Formula  System  Theory  Remark  Molecular ΔE_ads (negative for binding) [eV]
a-SiO2 (4.1 OH/nm²)  tris(cyclopentadienyl)lanthanum adsorbed, cell footprint 1.45 nm²  HSE06-D3(BJ)//r²SCAN+rVV10  not checked against measurements; one patch of a glass that a learned potential made; the slab has a lower form  -1.61